Calculated properties

## LaCoZn [P-6m2]
HSE06 results
remark: doubtful: a missing or small moment may come from starting with too little spin, or none
density of states within about 0.2 eV of the Fermi level: 0.611 states/eV per atom
mean Fermi velocity: 3.717 10⁵ m/s

## PdTl<sub>2</sub>Br<sub>6</sub> [Fm-3m]
GGA-PBEsol results
Poisson's ratio (Hill average): 0.327
longitudinal speed of sound in a polycrystal: 2.242 km/s
transverse speed of sound in a polycrystal: 1.137 km/s
elastic Debye temperature: 124.1 K

## Ag<sub>3</sub>BiTe<sub>4</sub> [C2/m]
r2SCAN+SOC results
density of states within about 0.2 eV of the Fermi level: 0.380 states/eV per atom

## Ti<sub>2</sub>ZnN [P6<sub>3</sub>/mmc], +1% equibiaxial strain in (0001)
GGA-PBEsol results
volume: 12.9 Å³ per atom

## TaNiSi [F-43m], (001) biaxial strain, ε<sub>∥</sub> = +2%, ε<sub>⊥</sub> = 0
MACE-MPA-0 (machine-learned potential) results
remark: without LO-TO splitting
top optical phonon: 289 cm⁻¹

## BeMg<sub>3</sub>TeS<sub>3</sub> [R3m]
GAM results
volume: 23.2 Å³ per atom

## K<sub>2</sub>Mg<sub>2</sub>Si<sub>2</sub>O<sub>7</sub> [P-31m]
GGA-PBEsol results
energy of formation: -2.68 eV per atom

## KVI₃ [P6₃/mmc]
r²SCAN results
remark: not the ground state
energy of formation: -1.29 eV per atom

## Al6PAs5 [C222], +0.75% biaxial strain in the (001) plane
PBEsol+D3 results
computed band gap: 1.25 eV

## Sr2AuAs [R-3m]
GGA-PBEsol results
bulk modulus: 31 GPa

## ZrTiAu<sub>2</sub>Al<sub>2</sub> [C2/m]
r2SCAN+SOC results
density of states within about 0.4 eV of the Fermi level: 0.720 states/eV per atom

## Ag<sub>2</sub>SrI<sub>4</sub> [C2/m]
GGA-PBEsol results
mean electronic relative permittivity: 4.469
long-wavelength refractive index (mean over directions): 2.114

## CsH2N [Cm], +2% biaxial strain in the (100) plane, other dimensions held
GGA-PBEsol results
remark: without LO-TO splitting
top optical phonon: 3357 cm⁻¹

## ScInN<sub>2</sub> [P3m1], at 8 gigapascals
DD-RSH-CAM results
computed band gap: 2.80 eV

## NbCd2 [P6/mmm]
WC results
lowest optical phonon at the zone centre (negative if imaginary): 38.31 cm⁻¹

## Ag<sub>2</sub>InGaS<sub>4</sub> [I-42m]
LDA results
computed smallest direct gap: 0.346 eV